- amorphous phase of InGaZnO4 (270 K/ps quench), O atom (bonded to 1 In and 2 Ga; 2.62 Å from the defect) at interstitial H (charge -1; as H on metal; nearest metals Ga at 1.6 Å, Zn at 2.5 Å, Zn at 2.8 Å, Ga at 3.1 Å and Ga at 3.2 Å): HSE06 on r2SCAN geometries (remark: such values missed their lab check; a learned potential made the glass; usually not the lowest form at this charge; the sign means little, as η is near 1) ¹⁷O quadrupolar coupling constant C_Q 6.16 MHz